r2SCAN+rVV10 run on K2AgLaBr6 in P21/c finished: formation enthalpy = -1.78 eV per atom
r²SCAN run on Ni₃Rh₂ in #139 finished: rhodium site moment = 0.93 μB